Calculated properties

## BaSr2SiO5 (I4/mcm)
r2SCAN results
bulk modulus: 94 GPa

## Ir3S8 (iridium sulfide) (R-3)
r2SCAN results
bulk modulus: 124 GPa

## BaCu4Al8 intermetallic (I4/mmm)
r2SCAN+rVV10 results
bulk modulus: 96 GPa

## post-perovskite NaIrO3
PBEsol results
bulk modulus: 105 GPa

## calcium carbonate (P-1)
r2SCAN results
bulk modulus: 64 GPa
measured: CaCO3 (calcite, R-3c): bulk modulus = 74.68 GPa (298 K, adiabatic, Hill average of single-crystal stiffnesses, ultrasonic pulse)

## TmCoSi (thulium cobalt silicide) (P4/nmm)
r2SCAN results
bulk modulus: 101 GPa

## Nb2CuSi2 (niobium copper silicide) (C2/m)
r2SCAN results
bulk modulus: 197 GPa

## Nb2Te2Se (P21/m)
r2SCAN+rVV10 results
bulk modulus: 72 GPa